| formula | case | functional | remark | reaction energy per molecule relative to the uncoated surface and gas-phase molecules (negative = favorable) [eV] | bare-substrate work function [eV] |
|---|---|---|---|---|---|
| clean copper (111) surface | ordered monolayer of the phosphonic acid C6H7O3P (R-PO(OH)2 → RPO3H* + ½ H2, R = phenyl), 4.55 × 10¹⁴ molecules/cm², 2 per cell | r²SCAN+rVV10 on rev-vdW-DF2 geometries | not checked against measurements | -1.99 | 4.96 |
| clean tungsten (110) surface | ordered monolayer of the amine C6H7N (R-NH2 → RNH2*, R = phenyl), 3.54 × 10¹⁴ molecules/cm², 1 per cell | r²SCAN+rVV10 on rev-vdW-DF2 geometries | not checked against measurements | -1.44 | 5.01 |